Simulation summary

At the ωB97M-V//r²SCAN+rVV10 with a CCSD(T) cluster correction level, the etch step (*O)3SiF + HF(g) → (*O)2SiF2 + *OH (HF breaking the Si-O back bond, with a neighbouring group of the surface as the proton's relay) on amorphous SiO2 surface with 4.1 OH nm⁻² (initial bond lengths at one Si site: Si–F 1.58 Å, Si–O 1.60, 1.61, 1.63 Å, cell area 1.45 nm²) (remark: not checked against measurements; one patch of a glass that a learned potential made; one site of one small amorphous model; the reference surface relaxed to a lower form; the surface is metastable, as it has a lower form) shows a reactant adsorption energy before reaction (negative means binding) of -0.50 eV and a reaction energy from the separated reactants to the product of -1.33 eV.
At the rev-vdW-DF2//r²SCAN+rVV10 level, the etch step (*C)3Si(OH) + HCl(g) → (*C)3SiCl + H2O(g) (HCl replacing OH) on OH-terminated 4H-SiC(0001) (one OH per surface Si atom) (in-plane cell area of 0.98 nm²) (remark: not checked against measurements; on the hexagonally stacked one of this polytype's two terraces) shows an E_ads of the reactant (negative if bound) of -0.30 eV, an energy of reaction for infinitely separated reactants and products of 0.37 eV, a reaction energy from separated reactants to adsorbed products of -0.09 eV and a desorption energy E_des of the volatile product of 0.46 eV.
At the r²SCAN+rVV10 level, the etch step (*Si)2(*SiH)SiF + HF(g) → (*Si)(*SiH)SiF2 + *SiH (HF breaking the Si-Si back bond; biaxially strained by -2%) on Si(100)-(2×1):H with one H per dimer atom (in-plane cell area of 1.14 nm²) (remark: not checked against measurements) shows an E_ads of the reactant (negative if bound) of -0.39 eV and a reaction energy from separated reactants to product of -0.79 eV.
At the HSE06-D3(BJ)//r²SCAN+rVV10 level, the ligand transfer F* + Hacac → acac* + HF, which hands acac to a top Zr atom (originally bonded to 5 F and 3 O) on fluorinated (-111) facet of m-ZrO2 carrying 18.0 F per square nanometre (cell area 1.33 nm²) (remark: not checked against measurements; the starting site has a lower form; the surface is metastable, as it has a lower form) shows a reactant adsorption energy before reaction (negative means binding) of -1.39 eV and a net reaction energy including product desorption, relative to the separated reactants, for the lowest-energy surface form found of -0.55 eV.
At the HSE06-D3(BJ)//r²SCAN+rVV10 with a ωB97M-V cluster correction level, the etch step (*Ge)(*GeCl)(*Si)SiCl + Cl(g) → (*Ge)(*Si)SiCl2 + *GeCl• (Cl• breaking the Si-Ge dimer bond, from the Si side) on Si0.5Ge0.5(100)-2×1 capped with one Cl per dimer atom (cell area 1.22 nm²) (remark: not checked against measurements; one random arrangement of the alloy; without the halogen atom's spin-orbit coupling) shows a reactant adsorption energy before reaction (negative means binding) of -0.11 eV and a reaction energy from the separated reactants to the product of -1.92 eV.
According to r²SCAN+rVV10, the reaction C2H2(g) → C2H2* (addition to dangling bonds; one C atom bonds to each site) at the two atoms of one dimer (bare Ge and bare Ge) on adsorbate-free Ge(001)-(2×1) (surface supercell of 2.56 nm²) (remark: not checked against measurements) has a reactant adsorption energy (negative if bound) of -0.54 eV and a reaction energy relative to the separated reactants of -2.03 eV.
At the RPBE//r²SCAN+rVV10 level, the reaction SiMe3(NMe2) → SiMe3* + NMe2* (dissociative adsorption) on bare RuO2(110) (1.18 nm² cell) (remark: not checked against measurements; its electronic state is in doubt; r2SCAN+rVV10's magnetism here may be an artefact) shows a reactant adsorption energy (negative if bound) of 0.43 eV and a reaction energy relative to the separated reactants of -0.91 eV.
At the r²SCAN+rVV10 level, the reaction N-H* + Hf(NMe2)4 → N-Hf(NMe2)3* + HNMe2 (first ligand exchange) on aminated monoclinic HfO2(001), with 3.8 bridging NH2 and 3.8 bridging OH per nm² (1.06 nm² cell) (remark: not checked against measurements) shows a reactant adsorption energy (negative if bound) of -1.54 eV, an E_rxn (separated products vs. separated reactants) of -1.12 eV, an energy change from the separated reactants to the separated products, at the energetically preferred site found of -1.32 eV, a reaction energy from separated reactants to adsorbed products, before desorption of -1.63 eV and a desorption energy of the gas-phase product of 0.51 eV.
At the r²SCAN+rVV10 level, the ligand transfer F* + SiCl4 → Cl* + SiFCl3, which hands Cl to a top Sn atom (originally bonded to 5 O and 1 F) on rutile-structured SnO2(110) after surface fluorination to 9.3 F/nm² (cell area 1.29 nm²) (remark: not checked against measurements; sensitive to the slab's thickness) shows a reactant adsorption energy before reaction (negative means binding) of -0.45 eV, a reaction energy at infinite separation of both reactants and products of -0.77 eV, a reaction energy from the separated reactants to the adsorbed products, before desorption of -1.22 eV and a desorption energy of the volatile product of 0.46 eV.
At the ωB97M-V//r²SCAN+rVV10 level, the reaction N-H* + HfCp(NMe2)3 → N-Hf(NMe2)3* + CpH (first ligand exchange) on β-Si3N4(0001), surface coverage 6.0 NH2 nm⁻² and 6.0 NH nm⁻² (surface supercell of 1.50 nm²) (remark: not checked against measurements) shows a reactant adsorption energy (negative if bound) of -0.86 eV, an E_rxn (separated products vs. separated reactants) of 0.35 eV, an energy change from the separated reactants to the separated products, at the energetically preferred site found of 0.13 eV, a reaction energy from separated reactants to adsorbed products, before desorption of -0.09 eV and a desorption energy of the gas-phase product of 0.44 eV.
According to RPBE//r²SCAN+rVV10, the etch step *Ga + *NH2 + HF(g) → *Ga-F + NH3(g) (HF turning NH2 into NH3; once the site has reacted with 1 HF) on GaN(10-10) facet whose top Ga atoms each carry one OH and whose top N atoms each carry one H (in-plane cell area of 0.99 nm²) (remark: not checked against measurements) has an E_ads of the reactant (negative if bound) of -0.27 eV, an energy of reaction for infinitely separated reactants and products of -0.40 eV, a rxn energy (sep. reactants → sep. products, best site found) of -0.93 eV and a reaction energy from separated reactants to adsorbed products of 0.04 eV.
According to ωB97M-V//r²SCAN+rVV10, the reaction H2(g) + CH3* → H* + CH4(g) (exchange with a surface group; the molecule's H atom bonds to the surface group's C atom, and the rest of the molecule stays on the surface) at a surface In atom on otherwise clean InP(001)-2×4 with mixed dimers (a neighbouring P bears H, 2.77 nm² cell) (remark: not checked against measurements) has a reactant adsorption energy (negative if bound) of -0.07 eV, an E_rxn (separated products vs. separated reactants) of -0.49 eV, a reaction energy from separated reactants to adsorbed products, before desorption of -0.63 eV and a desorption energy of the gas-phase product of 0.14 eV.
At the r²SCAN+rVV10 level, the reaction Si2H6(g) → SiH3* + SiH3* (dissociative adsorption) at the two atoms of one dimer (bare Si and bare Si) on (001)-(2×1) surface of Si0.75Ge0.25 strained to silicon (−1.0%), hydrogen-terminated away from the reaction site (surface supercell of 2.36 nm²) (remark: not checked against measurements; one random arrangement of the alloy) shows a reactant adsorption energy (negative if bound) of -0.45 eV and a reaction energy relative to the separated reactants of -2.65 eV.
At the HSE06-D3(BJ)//r²SCAN+rVV10 level, the ligand transfer F* + HI → I* + HF, which hands I to a top In atom (originally bonded to 3 O and 3 F) on fluorinated bixbyite In2O3(111), with 3.4 F per nm² (1.78 nm² cell) (remark: not checked against measurements) shows a reactant adsorption energy before reaction (negative means binding) of -0.36 eV, a reaction energy at infinite separation of both reactants and products of -0.97 eV, a reaction energy from the separated reactants to the adsorbed products, before desorption of -2.00 eV and a desorption energy of the volatile product of 1.03 eV.
At the HSE06-D3(BJ)//r²SCAN+rVV10 level, the reaction O-AlMe2* + H2O → O-AlMe(OH)* + CH4 (co-reactant's ligand exchange; following O-H* + AlMe3 → O-AlMe2* + CH4; the grafted Al is bonded to one O and one OH of the surface) on hydroxylated (0001) surface of α-Al2O3 with a bridging OH density of 15.3 nm⁻² (surface supercell of 1.37 nm²) (remark: not checked against measurements) shows a reactant adsorption energy (negative if bound) of -0.67 eV, an E_rxn (separated products vs. separated reactants) of -1.51 eV, an energy change from the separated reactants to the separated products, at the energetically preferred site found of -1.72 eV, a reaction energy from separated reactants to adsorbed products, before desorption of -1.67 eV and a desorption energy of the gas-phase product of 0.17 eV.